r2SCAN+rVV10 shifted to the HSE06 gap run on C12H14CdCl2N2 (P21/c) finished: lowest photon energy with direct absorption coefficient α_dir ≥ 1 μm⁻¹ = 5.05 eV, theoretical blueshift of the absorption onset from the bandgap = 0.32 eV, lowest photon energy with direct absorption coefficient α_dir ≥ 10 μm⁻¹ = 5.24 eV, α at 589 nm (direct transitions only) = 0.00 per μm, ideal PCE at 0.5 μm absorber thickness (direct transitions only) = 0.0 %
r2SCAN+rVV10 shifted to the HSE06 gap run on MnAu2(CN)8·8H2O (P-1) finished: lowest photon energy with direct absorption coefficient α_dir ≥ 1 μm⁻¹ = 3.64 eV, theoretical blueshift of the absorption onset from the bandgap = 0.07 eV, lowest photon energy with direct absorption coefficient α_dir ≥ 10 μm⁻¹ = 3.95 eV, α at 589 nm (direct transitions only) = 0.00 per μm, ideal PCE at 0.5 μm absorber thickness (direct transitions only) = 0.7 %
r2SCAN shifted to the HSE06 gap run on CdTiS3O12 (R3c) finished: lowest photon energy with direct absorption coefficient α_dir ≥ 1 μm⁻¹ = 4.05 eV, theoretical blueshift of the absorption onset from the bandgap = 0.02 eV, lowest photon energy with direct absorption coefficient α_dir ≥ 10 μm⁻¹ = 4.18 eV, α at 589 nm (direct transitions only) = 0.00 per μm, ideal PCE at 0.5 μm absorber thickness (direct transitions only) = 0.0 %
r2SCAN+U shifted to the HSE06 gap run on Na2Sc2VO6 (C2/m) finished: lowest photon energy with direct absorption coefficient α_dir ≥ 1 μm⁻¹ = 3.17 eV, theoretical blueshift of the absorption onset from the bandgap = 0.10 eV, lowest photon energy with direct absorption coefficient α_dir ≥ 10 μm⁻¹ = 4.76 eV, α at 589 nm (direct transitions only) = 0.00 per μm, ideal PCE at 0.5 μm absorber thickness (direct transitions only) = 1.6 %